DFT results

At the LDA level, Ag6BiSbTe4Se4 (space group P1, No. 1) shows a theoretical band gap of 0.00 eV. According to PBEsol, In5GaAs3Sb3 (space group Pmm2, No. 25) (remark: without LO-TO splitting) has a top optical phonon of 219 cm⁻¹. According to r2SCAN+rVV10, MnIrO4 (space group P2/m) (+1% biaxial strain in the (100) plane) (remark: doubtful) has a volume of 11.2 Å³ per atom. According to PET-OMAD-S (machine-learned potential), Bi2S2Te (space group I4/mmm) (remark: without LO-TO splitting) has a top optical phonon of 279 cm⁻¹. At the r2SCAN+SOC level, Hf2V3Rh (space group R-3m) (+1% biaxial strain in the (0001) plane, other dimensions held) shows a theoretical band gap of 0.00 eV. According to PET-OMAD-S (machine-learned potential), the Ag-Cu compound AgCu3 (space group Pmmn, No. 59) has a lowest optical phonon at the zone centre (negative if imaginary) of 64.87 cm⁻¹. At the PBEsol level, Ba2Ca2Ag4BiSb3 (space group Cm, No. 8) shows an energy of formation of -0.73 eV per atom. According to HSE06, Al7N2P5 (space group I-4m2, No. 119) (remark: doubtful) has an extinction coefficient at 589 nm of 0.050.